Computed values

* gas-phase dissociative ionization e⁻ + HfCpMe2 → HfCpMe⁺ + CH3 + 2 e⁻: ωB97M-V//ωB97X-D3(BJ) (remark: not checked against measurements) thermodynamic threshold (T = 0 K) 9.19 eV
* Sn-doped BaTiO3 perovskite (5 Sn replacing Ti per 8 f.u.), one quasi-random cell, stress-free, space group Amm2: r²SCAN+rVV10 (remark: not checked against measurements) O character of the VBM 0.99, normalised weight w_Sn at the conduction band edge 0.46, normalised weight w_O at the conduction band edge 0.35, normalised weight w_Ti at the conduction band edge 0.19
* the gas-phase dissociative ionization e⁻ + SiEt → Si⁺ + C2H5 + 2 e⁻: CCSD(T)//ωB97X-D3(BJ) (remark: not checked against measurements) thermodynamic threshold (T = 0 K) 10.89 eV
* an isolated pair of neutral Ni and Re atoms, lowest electronic state found, relative to the separate atoms: scalar-relativistic r²SCAN (remark: not checked against measurements; lacks spin-orbit coupling, which matters here) pair interaction energy at an interatomic distance of 1 Å 138.4 eV, pair interaction energy at an interatomic distance of 1.1 Å 82.36 eV, pair interaction energy at an interatomic distance of 1.2 Å 48.95 eV, pair interaction energy at an interatomic distance of 1.3 Å 28.90 eV, pair interaction energy at an interatomic distance of 1.4 Å 16.64 eV, pair interaction energy at an interatomic distance of 1.5 Å 8.913 eV
* gaseous ZrH4, name: zirconium tetrahydride: binary-encounter-Bethe (BEB) theory on Hartree-Fock orbitals with an ωB97M-V threshold (remark: not checked against measurements; Hartree-Fock's electronic state may differ from DFT's) maximum total electron-impact ionization cross section 7.10 Å², electron impact energy at maximum σ_ion 58 eV
* rupture of the Si–N linkage of Si(NH2)3-NHSiH3, a molecular model of silicon nitride, by HF together with HCl in aqueous medium, 3 further explicit waters, etchant at 1 mol/L, its parts already together, an alternative to the lowest path found, associative path: ωB97M-V/SMD//B3LYP-D4 (remark: this method missed its lab check; ωB97M-V's Si-N barriers are far below those from measured etch rates) Gibbs energy of activation at 25 °C taken as the largest increase from the reactants or any preceding minimum 54.4 kJ mol⁻¹
* a-Si3N4 with an areal density of 4.3 per nm² for NH2 and 4.3 per nm² for NH, reaction N-H* + Hf(NMe2)4 → N-Hf(NMe2)3* + HNMe2 (Hf(NMe2)4 = tetrakis(dimethylamido)hafnium) at a full inhibitor layer of dichlorodimethylsilane (bound by SiMe2Cl2 + H* → SiC2H6Cl* + HCl; 2.6 per nm²), 1.16 nm² cell, gas at 10 Pa: transition-state theory on ωB97M-V//r²SCAN+rVV10 (remark: not checked against measurements; its edge-sharing tetrahedra may be unusually reactive; one patch of a glass that a learned potential made; the slab has a lower form; with estimated vibrations) Arrhenius activation energy at 250 °C, relative to the adsorbed state 1.61 eV, log10[k(250 °C)/s⁻¹] for the adsorbed precursor state reacting -6.9, log10 of the backward rate constant (s⁻¹) at 250 °C 11.8, log10 of the probability of reaction per gas-surface collision at 250 °C -18.6
* CaTiO3 (perovskite), (001) film at -3% biaxial strain, space group Pm, pseudocubic axes a ≤ b: r²SCAN+rVV10 (remark: this method missed its lab check; the cell is polar, so this may be a frozen ferroelectric's response; r2SCAN+rVV10 missed a lab check of how strain shifts anatase's soft mode) polar soft-mode frequency ωSM along a 153 cm-1, soft-mode frequency along the b axis 159 cm-1, frequency of the soft mode polarized along c 132 cm-1, a-axis soft-mode contribution normalized to the a-axis ionic dielectric constant 0.10, soft-mode fraction of the ionic dielectric constant along b 0.17, ratio of the soft-mode dielectric strength to the ionic permittivity along c 0.27
* splitting in aqueous solution, by the F⁻ anion with the NH4⁺ cation, of the Si–N bond in the SiF3-NHSiH3 cluster used to model silicon nitride, 3 further explicit waters, etchant at 1 mol/L, its parts already together, associative path: ωB97M-V/C-PCM//B3LYP-D4 (remark: this method missed its lab check; ωB97M-V's Si-N barriers are far below those from measured etch rates) Gibbs energy of activation at 25 °C taken as the largest increase from the reactants or any preceding minimum 35.6 kJ mol⁻¹, base-10 logarithm of the per-bond Eyring rate in s⁻¹ at 25 °C and a pre-associated etchant concentration of 1 mol L⁻¹ 6.6
* oxygen vacancy with 2 incorporated hydrogen atoms near the interface of amorphous Al2O3 on amorphous InGaZnO4, 1.6 Å into the amorphous InGaZnO4 from interface 2: r²SCAN (remark: one site in one model; a metastable level in HSE06; the glass itself may hold the carrier; the passivant doesn't stay bonded at the defect; the same calculation in HSE06 missed its lab check) Fermi level above the amorphous InGaZnO4 VBM at which charge states +1 and 0 have equal formation energy 1.23 eV
* gallium-doped germanium (Fd-3m) with a substitutional dopant concentration of 2.0×10²⁰ cm⁻³ (0.463 at.%), periodic array of neutral dopants, at the undoped r2SCAN lattice, no spin-orbit coupling, conduction band edge taken at L: r²SCAN (remark: the same calculation in HSE06 missed its lab check) blue shift of the absorption edge 0.333 eV, m*_opt (holes) 0.260 mₑ, unscreened plasma energy ħω_p 1.04 eV
* reaction Rh(acac)(cod)* → Rh(CH3C(O)CHC(CH2)O)(cod)* + H* on Rh(111), acac: acetylacetonate, cod: 1,5-cyclooctadiene: rev-vdW-DF2 transition-state C–H bond length for the bond being broken 1.40 Å, magnitude of the imaginary vibrational wavenumber at the saddle point, slab kept rigid 693 cm-1, net charge on the adsorbate at the saddle point (Bader partitioning) -0.28 e, ZPE(TS) − ZPE(reactant state) -0.15 eV